- monoclinic HfO2 (010) (P21/c, no. 14), d_slab = 7.8 Å: CHGNet 0.3.0 (machine-learned potential) surface energy 1.83 J/m²
- cubic AlN (110) (F-43m, no. 216), d_slab = 12.4 Å: DFT-r2SCAN surface energy 2.54 J/m²